formula & case & method & remark & result \\
\hline
Ga_Zn-doped MgZnO$_2$ (Pmc21) at 12.5% site fraction, 2.6×10²¹ Ga/cm³ & chemically ordered alloy, periodic neutral impurities, r2SCAN lattice of the undoped host, spin-orbit coupling neglected & HSE06 on r2SCAN geometries & not checked against measurements & electron–dopant scattering potential (rms matrix element × cell volume) for states 0.96 Å⁻¹ apart and 1.88 eV from the band edge 26 eV Å³ \\
Al-doped wurtzite CdSe (P6₃mc) with Al on 1.39% of the Cd sites (2.4×10²⁰ cm⁻³) & periodic dopant array, charge state q = 0, cell fixed to the undoped r2SCAN+rVV10 lattice, no SOC & TASK on r2SCAN geometries & not checked against measurements & electron–dopant scattering potential (rms matrix element × cell volume) for states 0.30 Å⁻¹ apart and 0.56 eV from the band edge 140 eV Å³ \\
R3m phase of InGaZnO$_4$ with strontium impurities occupying 6.25% of the zinc lattice sites (7.7×10²⁰ per cm³) & gallium and zinc occupying different crystal layers, neutral dopant superlattice, r2SCAN cell parameters of the undoped host, site symmetry m (C$_s$), SOC excluded & LAK on r2SCAN geometries & not checked against measurements & electron–dopant scattering potential (rms matrix element × cell volume) for states 0.60 Å⁻¹ apart and 1.09 eV from the band edge 22 eV Å³ \\
InN in the P63mc structure containing 8.9×10²⁰ silicon impurities per cubic centimeter on 2.78% of the indium lattice positions & periodically repeated neutral dopants, lattice constants fixed at the undoped r2SCAN values, no SOC & TASK on r2SCAN geometries & not checked against measurements & electron–dopant scattering potential (rms matrix element × cell volume) for states 0.55 Å⁻¹ apart and 1.44 eV from the band edge 20 eV Å³ \\
Bi-doped GaSb (F-43m, 5.5×10²⁰ cm⁻³, 3.12% of Sb sites substituted) & periodic dopant array, charge state q = 0, cell fixed to the undoped r2SCAN+rVV10 lattice, no SOC & LAK on r2SCAN geometries & not checked against measurements & electron–dopant scattering potential (rms matrix element × cell volume) for states 0.89 Å⁻¹ apart and 0.14 eV from the band edge 31 eV Å³ \\
β-Ga2O3 (C2/m) with V on 8.33% of the Ga sites (3.2×10²¹ cm⁻³) & periodic array of neutral dopants, site beside 6 O, at the undoped r2SCAN lattice, no spin-orbit coupling & LAK on r2SCAN geometries & not checked against measurements & electron–dopant scattering potential (rms matrix element × cell volume) for states 0.87 Å⁻¹ apart and 1.74 eV from the band edge 26 eV Å³ \\
Zn$_2$SnO$_4$ (P$_{4122}$) with 1.56% of the O atoms replaced by Cl (7.7×10²⁰ cm⁻³) & periodic array of neutral dopants, site beside 3 Zn and 1 Sn, at the undoped r2SCAN lattice, no spin-orbit coupling & r2SCAN meta-GGA & not checked against measurements & electron–dopant scattering potential (rms matrix element × cell volume) for states 0.63 Å⁻¹ apart and 1.11 eV from the band edge 23 eV Å³ \\
Zn$_2$SnO$_4$ (P$_{4122}$) with 12.5% Si substitution for Sn (1.5×10²¹ cm⁻³) & periodically repeated neutral dopants, lattice constants fixed at the undoped r2SCAN values, no SOC & LAK on r2SCAN geometries & not checked against measurements & electron–dopant scattering potential (rms matrix element × cell volume) for states 0.81 Å⁻¹ apart and 1.69 eV from the band edge 38 eV Å³ \\
B-doped GaSb (F-43m, 5.5×10²⁰ cm⁻³, 3.12% of Ga sites substituted) & periodic dopant array, charge state q = 0, cell fixed to the undoped r2SCAN+rVV10 lattice, no SOC & LAK on r2SCAN geometries & not checked against measurements & electron–dopant scattering potential (rms matrix element × cell volume) for states 0.89 Å⁻¹ apart and 0.14 eV from the band edge 110 eV Å³ \\
cubic SrTiO3 (Pm-3m) with Hf on 12.5% of the Ti sites (2.1×10²¹ cm⁻³) & periodic array of neutral dopants, at the undoped r2SCAN lattice, no spin-orbit coupling & r2SCAN meta-GGA & not checked against measurements; forms that distort the whole host were lower & electron–dopant scattering potential (rms matrix element × cell volume) for states 0.80 Å⁻¹ apart and 0.09 eV from the band edge 82 eV Å³ \\
Re-substituted β-Ga$_2$O$_3$ (C2/m, Re on Ga sites, Re/(Re+Ga) = 4.17 at.%, 1.6×10²¹ cm⁻³) & neutral dopants periodically arranged on C$_s$ sites with 6-fold oxygen coordination, undoped lattice constants from r2SCAN, SOC omitted & LAK on r2SCAN geometries & not checked against measurements; dopant states pin the Fermi level, so the carrier count is an estimate & electron–dopant scattering potential (rms matrix element × cell volume) for states 0.67 Å⁻¹ apart and 1.21 eV from the band edge 45 eV Å³ \\
crystalline Si$_3$Ge (P-4m2) with 3.8×10²⁰ cm⁻³ of C impurities at 1.04% Si-site occupancy & ordered alloy, periodic array of neutral dopants, site next to 4 Si, undoped r2SCAN lattice, site symmetry -42m, no SOC & TASK on r2SCAN geometries & not checked against measurements; another form is close in energy, and other methods may prefer it & electron–dopant scattering potential (rms matrix element × cell volume) for states 0.57 Å⁻¹ apart and 0.21 eV from the band edge 85 eV Å³ \\
ZnO (P63mc) with Ge on 2.08% of the Zn sites (8.8×10²⁰ cm⁻³) & periodic array of neutral dopants, at the undoped r2SCAN lattice, site symmetry 3m, no spin-orbit coupling & HSE06 on r2SCAN geometries & not checked against measurements & electron–dopant scattering potential (rms matrix element × cell volume) for states 0.60 Å⁻¹ apart and 1.05 eV from the band edge 140 eV Å³ \\
Te-doped BP (F-43m, 6.7×10²⁰ cm⁻³, 1.56% of P sites substituted) & periodically repeated neutral dopants, lattice constants fixed at the undoped r2SCAN values, no SOC & TASK on r2SCAN geometries & not checked against measurements & electron–dopant scattering potential (rms matrix element × cell volume) for states 0.69 Å⁻¹ apart and 0.04 eV from the band edge 13 eV Å³ \\
crystalline Si$_3$Ge (P-4m2) with 3.8×10²⁰ cm⁻³ of Te impurities at 1.04% Si-site occupancy & ordered alloy host, neutral periodic dopants, site surrounded by 2 Si and 2 Ge, undoped r2SCAN lattice kept, Wyckoff site symmetry mm2, no SOC & HSE06 on r2SCAN geometries & not checked against measurements; another form is close in energy, and other methods may prefer it; its carriers are neither clearly free nor bound & electron–dopant scattering potential (rms matrix element × cell volume) for states 0.57 Å⁻¹ apart and 0.21 eV from the band edge 29 eV Å³ \\
BP (F-43m) with O on 6.25% of the P sites (2.7×10²¹ cm⁻³) & periodic array of neutral dopants, at the undoped r2SCAN lattice, site symmetry 3m, no spin-orbit coupling & r2SCAN meta-GGA & not checked against measurements & electron–dopant scattering potential (rms matrix element × cell volume) for states 1.39 Å⁻¹ apart and 0.10 eV from the band edge 12 eV Å³ \\
Ce_Mg-doped MgZnO$_2$ (Pmc21) at 12.5% site fraction, 2.6×10²¹ Ce/cm³ & chemically ordered alloy, periodic neutral impurities, r2SCAN lattice of the undoped host, spin-orbit coupling neglected & HSE06 on r2SCAN geometries & not checked against measurements & electron–dopant scattering potential (rms matrix element × cell volume) for states 0.96 Å⁻¹ apart and 1.88 eV from the band edge 41 eV Å³ \\
Cl-doped InAs (F-43m, 5.6×10²⁰ cm⁻³, 3.12% of As sites substituted) & periodic array of neutral dopants, at the undoped r2SCAN+rVV10 lattice, site symmetry mm2, no spin-orbit coupling & TASK on r2SCAN geometries & not checked against measurements; the host is distorted throughout the cell & electron–dopant scattering potential (rms matrix element × cell volume) for states 0.90 Å⁻¹ apart and 1.27 eV from the band edge 110 eV Å³ \\
Te-doped BAs (F-43m, 6.25% of As sites substituted, 2.3×10²¹ cm⁻³) & periodically repeated neutral dopants, lattice constants fixed at the undoped r2SCAN values, no SOC & TASK on r2SCAN geometries & not checked against measurements & electron–dopant scattering potential (rms matrix element × cell volume) for states 1.31 Å⁻¹ apart and 0.22 eV from the band edge 7 eV Å³ \\
ZnO (space group P63mc) doped with 1.2×10²¹ cm⁻³ Ge (2.78% of the Zn sublattice) & periodic dopant array, charge state q = 0, cell fixed to the undoped r2SCAN lattice, local symmetry 3m, no SOC & HSE06 on r2SCAN geometries & not checked against measurements; another form is close in energy, and other methods may prefer it & electron–dopant scattering potential (rms matrix element × cell volume) for states 0.60 Å⁻¹ apart and 1.05 eV from the band edge 150 eV Å³ \\
Br-doped cubic ZnS (F-43m) with 3.12% of the S sites substituted (8.0×10²⁰ cm⁻³) & periodically repeated neutral dopants, lattice constants fixed at the undoped r2SCAN values, no SOC & LAK on r2SCAN geometries & not checked against measurements & electron–dopant scattering potential (rms matrix element × cell volume) for states 0.58 Å⁻¹ apart and 1.17 eV from the band edge 30 eV Å³ \\
GaN in the P63mc structure containing 6.1×10²⁰ chlorine impurities per cubic centimeter on 1.39% of the nitrogen lattice positions & periodically repeated neutral dopants, lattice constants fixed at the undoped r2SCAN values, no SOC & r2SCAN meta-GGA & not checked against measurements & electron–dopant scattering potential (rms matrix element × cell volume) for states 0.40 Å⁻¹ apart and 0.65 eV from the band edge 140 eV Å³ \\